Simulation summary

At the transition-state theory on HSE06-D3(BJ)//r2SCAN+rVV10 with a ωB97M-V cluster correction level, the reaction O-Al(OH)(OiPr)* + H2O → O-Al(OH)2* + iPrOH (co-reactant's ligand exchange; following O-H* + AlMe2(OiPr) → O-AlMe(OiPr)* + CH4 and then O-AlMe(OiPr)* + H2O → O-Al(OH)(OiPr)* + CH4; the grafted Al is bonded to one O and one OH of the surface) on α-cristobalite SiO2(101) with a single-silanol density of 4.9 nm⁻² (1.63 nm² supercell) (remark: r2SCAN+rVV10 missed its lab check on barriers; the products lie above the transition state) shows a log10 of the rate constant of crossing the barrier in s⁻¹ (from the adsorbed state, 100 °C) of 8.6, a log10 of the rate constant of crossing the barrier in s⁻¹ (from the adsorbed state, 200 °C) of 9.5, a log10 of the rate constant of crossing the barrier in s⁻¹ (from the adsorbed state, 300 °C) of 10.1 and a log10 of the rate constant of crossing the barrier in s⁻¹ (from the adsorbed state, 400 °C) of 10.5.

At the transition-state theory on rev-vdW-DF2//r2SCAN+rVV10 level, the reaction Si-H* + PCl3 → Si-PCl2* + HCl (ligand exchange on a hydrogen-ended surface) on H:Si(100)-2×1 with both atoms of every dimer singly terminated (1.18 nm² supercell) (remark: not checked against measurements; a lower path may exist) shows a log10 of the rate constant of crossing the barrier in s⁻¹ (from the adsorbed state, 300 °C) of -1.0 and a log10 of the rate constant of crossing the barrier in s⁻¹ (from the adsorbed state, 400 °C) of 1.1.

According to transition-state theory on ωB97M-V//r2SCAN+rVV10, the reaction O-H* + WF6 → O-WF5* + HF (first ligand exchange) on amorphous Al2O3 with 7.2 OH groups per square nanometer (1.11 nm² surface cell) (remark: r2SCAN+rVV10 missed its lab check on barriers; one patch of a glass that a learned potential made; other bonds change too; the products lie above the transition state) has a log10 of the rate constant of crossing the barrier in s⁻¹ (from the adsorbed state, 100 °C) of 7.1, a log10 of the rate constant of crossing the barrier in s⁻¹ (from the adsorbed state, 200 °C) of 8.1, a log10 of the rate constant of crossing the barrier in s⁻¹ (from the adsorbed state, 300 °C) of 8.8 and a log10 of the rate constant of crossing the barrier in s⁻¹ (from the adsorbed state, 400 °C) of 9.3.

According to transition-state theory on RPBE//r2SCAN+rVV10, the reaction Ga (adatom) + Si (top layer) → Ga (top layer) + Si (adatom) (an adatom's exchange into the top layer) on clean Si(001)-2x1 with its in-plane lattice constant changed by −1.5% (2.29 nm² surface cell) (remark: not checked against measurements; this method's largest rise lies between other states) has a log10 of the rate constant of crossing the barrier in s⁻¹ (400 °C) of 1.6, a log10 of the rate constant of crossing the barrier in s⁻¹ (600 °C) of 4.3, a log10 of the rate constant of crossing the barrier in s⁻¹ (800 °C) of 5.9 and a log10 of the rate constant of crossing the barrier in s⁻¹ (1000 °C) of 7.0.

According to transition-state theory on rev-vdW-DF2//r2SCAN+rVV10, the reaction O-H* + ZrBr4 → O-ZrBr3* + HBr (first ligand exchange) on hydroxylated monoclinic ZrO2(-111), with 4.5 bridging OH per nm² (1.33 nm² cell) (remark: r2SCAN+rVV10 missed its lab check on barriers; the products lie above the transition state) has a log10 of the rate constant of crossing the barrier in s⁻¹ (from the adsorbed state, 100 °C) of 3.1, a log10 of the rate constant of crossing the barrier in s⁻¹ (from the adsorbed state, 200 °C) of 5.0, a log10 of the rate constant of crossing the barrier in s⁻¹ (from the adsorbed state, 300 °C) of 6.2 and a log10 of the rate constant of crossing the barrier in s⁻¹ (from the adsorbed state, 400 °C) of 7.1.

According to transition-state theory on rev-vdW-DF2//r2SCAN+rVV10, the reaction O-H* + Si2H6 → O-SiH3* + SiH4 (first ligand exchange) on hydroxylated monoclinic HfO2(-111), with 2.3 terminal OH and 2.3 bridging OH per nm² (1.31 nm² cell) (remark: r2SCAN+rVV10 missed its lab check on barriers) has a log10 of the rate constant of crossing the barrier in s⁻¹ (from the adsorbed state, 300 °C) of 5.1 and a log10 of the rate constant of crossing the barrier in s⁻¹ (from the adsorbed state, 400 °C) of 6.1.

At the transition-state theory on ωB97M-V//r2SCAN+rVV10 with a CCSD(T) cluster correction level, the reaction O-H* + ZnEt2 → O-ZnEt* + C2H6 (first ligand exchange) on Si0.5Ge0.5(100) bearing OH at every dimer Si and H at every dimer Ge, on alternate sides of the dimer row (1.22 nm² surface cell) (remark: r2SCAN+rVV10 missed its lab check on barriers; one random arrangement of the alloy) shows a log10 of the rate constant of crossing the barrier in s⁻¹ (from the adsorbed state, 300 °C) of 5.3 and a log10 of the rate constant of crossing the barrier in s⁻¹ (from the adsorbed state, 400 °C) of 6.4.

At the transition-state theory on HSE06-D3(BJ)//r2SCAN+rVV10 level, the etch step (*Ge)2(*GeH)Ge(OH) + HF(g) + HF(g) → (*Ge)(*GeH)GeF(OH) + *GeH + HF(g) (HF breaking the Ge-Ge back bond, with a second HF as the proton's relay) on Ge(100)-(2×1) fully covered by OH–Ge–Ge–H dimers, all oriented the same way within the row (at the Ge coordinated before reaction to one O (1.80 Å) and three Ge (2.44, 2.45, 2.52 Å), the 2.44 Å bond breaking, 1.28 nm² cell) (remark: r2SCAN+rVV10 missed its lab check on barriers; the relay never takes the proton) shows a log10 of the rate constant of crossing the barrier in s⁻¹ (from the adsorbed state, 25 °C) of -20.1, a log10 of the rate constant of crossing the barrier in s⁻¹ (from the adsorbed state, 250 °C) of -5.6 and a log10 of the rate constant of crossing the barrier in s⁻¹ (from the adsorbed state, 600 °C) of 2.3.

At the transition-state theory on ωB97M-V//r2SCAN+rVV10 level, the ligand transfer F* + TiCl4 → Cl* + TiFCl3, which hands Cl to the added Al atom (originally bonded to 5 F; already with 2 Cl in place of as many F) on α-AlF3(01-12) + 1 AlF3 (1.92 nm² surface cell) (remark: r2SCAN+rVV10 missed its lab check on barriers; a higher saddle may lie on the way; a lower path may exist; other bonds change too; the barrier may be largely the molecule's release from another site; the products lie above the transition state) shows a log10 of the rate constant of crossing the barrier in s⁻¹ (from the adsorbed state, 150 °C) of 3.4, a log10 of the rate constant of crossing the barrier in s⁻¹ (from the adsorbed state, 250 °C) of 5.3 and a log10 of the rate constant of crossing the barrier in s⁻¹ (from the adsorbed state, 350 °C) of 6.6.

According to transition-state theory on HSE06-D3(BJ)//r2SCAN+rVV10, the reaction O-H* + InCl3 → O-InCl2* + HCl (first ligand exchange) on hydroxylated In2O3 (bixbyite) (111), 3.4 bridging OH/nm^2 (1.78 nm² surface cell) (remark: r2SCAN+rVV10 missed its lab check on barriers; a barrierless path may exist; a higher saddle may lie on the way; the products lie above the transition state; the saddle may be that of another motion) has a log10 of the rate constant of crossing the barrier in s⁻¹ (from the adsorbed state, 100 °C) of -8.9, a log10 of the rate constant of crossing the barrier in s⁻¹ (from the adsorbed state, 200 °C) of -4.2, a log10 of the rate constant of crossing the barrier in s⁻¹ (from the adsorbed state, 300 °C) of -1.1 and a log10 of the rate constant of crossing the barrier in s⁻¹ (from the adsorbed state, 400 °C) of 1.1.

At the transition-state theory on rev-vdW-DF2//r2SCAN+rVV10 level, the reaction Ga-N-H* + TiCl4 → Ga-N-TiCl3* + HCl (next cycle's ligand exchange; following N-H* + GaMe3 → N-GaMe2* + CH4 and then N-GaMe2* + NH3 → N-GaMe(NH2)* + CH4 and then N-GaMe(NH2)* + NH3 → N-Ga(NH2)2* + CH4; the grafted Ga is bonded to one N and one NH2 of the surface) on β-Si3N4(0001) with 6.0 NH2 and 6.0 NH per nm² (1.50 nm² cell) (remark: r2SCAN+rVV10 missed its lab check on barriers; a higher saddle may lie on the way; the products lie above the transition state) shows a log10 of the rate constant of crossing the barrier in s⁻¹ (from the adsorbed state, 100 °C) of 0.5, a log10 of the rate constant of crossing the barrier in s⁻¹ (from the adsorbed state, 200 °C) of 3.0, a log10 of the rate constant of crossing the barrier in s⁻¹ (from the adsorbed state, 300 °C) of 4.6 and a log10 of the rate constant of crossing the barrier in s⁻¹ (from the adsorbed state, 400 °C) of 5.8.

At the transition-state theory on HSE06-D3(BJ)//r2SCAN+rVV10 level, the reaction HfCl4 → HfCl3* + Cl* (dissociative adsorption) on clean (001) facet of monoclinic WO3 (1.08 nm² surface cell) (remark: r2SCAN+rVV10 missed its lab check on barriers; the saddle may be that of another motion; this method's largest rise lies between other states) shows a log10 of the rate constant of crossing the barrier in s⁻¹ (from the adsorbed state, 100 °C) of 6.2, a log10 of the rate constant of crossing the barrier in s⁻¹ (from the adsorbed state, 200 °C) of 7.4, a log10 of the rate constant of crossing the barrier in s⁻¹ (from the adsorbed state, 300 °C) of 8.3 and a log10 of the rate constant of crossing the barrier in s⁻¹ (from the adsorbed state, 400 °C) of 8.8.